First-principles data

compound; symmetry; case; theory; remark; result
monoclinic Ni-Au-Ag-In compound Ni₄AuAgIn₆; P2/m, No. 10; neutral silver on the nickel site (Ag_Ni) (site 3 of 4), 36-atom supercell, referenced to the pure elements; BEEF-vdW; doubtful: it includes the strain energy of another functional's geometry; ΔEf 1.06 eV
HfZr2Pd4As4; P1; -; TASK; -; electronic DOS in a window of about ±0.4 eV centered on the Fermi energy 0.166 states/eV per atom
(001)-oriented scheelite ScVO₄ surface; -; 7.9 Å thick layer; PBEsol+U; -; surface energy 0.64 J/m2
hexagonal niobium nickel boride NbNiB; P-62m, No. 189; niobium-site titanium (Ti_Nb), substitution level 1/9; DFT-PBEsol; -; ΔE_sub -0.33 eV
(010)-oriented monoclinic KCNSe surface; P2₁/c, No. 14; 7.5 Å thick layer; DFT-r2SCAN; -; EA 1.29 eV
trigonal Hf₃S₅Te; P3m1, No. 156; tellurium-site bismuth (Bi_Te), substitution level 1/4; r2SCAN+D3(BJ); doubtful; electronic DOS in a window of about ±0.4 eV centered on the Fermi energy 0.215 states/eV per atom
cubic Zr-Au-Cu compound ZrAuCu₄; F-43m, No. 216; neutral gold on the copper site (Au_Cu), supercell size: 24 atoms; DFT-r2SCAN; -; electronic DOS in a window of about ±0.4 eV centered on the Fermi energy 0.429 states/eV per atom
MoWGa4Sb2O16; Immm; -; DFT-r2SCAN; -; "density 6.793 g/cm^3; unit-cell parameter a 6.412 Å; b lattice parameter 6.549 Å; cell parameter along the c axis 12.32 Å"
hexagonal In₂PAs; P-6m2, No. 187; -; DFT-HSE06; -; "electronic DOS in a window of about ±0.2 eV centered on the Fermi energy 0.269 states/eV per atom; average vF 8.517 10⁵ m/s"
(001)-oriented orthorhombic ruthenium nitride RuN₂ surface; Pnnm, No. 58; 6.7 Å thick layer; optPBE-vdW; -; surface energy 1.61 J/m2
Pd2Zn3Al2; C2/m; -; DFT-PBEsol; -; ΔEf -0.49 eV atom⁻¹
trigonal BaFeS₂O₈; P-3, No. 147; neutral oxygen vacancy (V_O) (4-fold site), supercell size: 36 atoms; DFT-r2SCAN; -; "average outward displacement of the defect's nearest neighbors -0.122 Å; largest host-atom relaxation distance 0.148 Å"